Calculated properties

r2SCAN+SOC gives a neutral platinum-on-silicon antisite defect (Pt(Si)) (site 1 of 3) in Ni₃PtY₂Si₄ (P4̄m2, #115) (simulation box of 30 atoms) a DOS near E_F (about ±0.4 eV) of 0.522 states/eV per atom.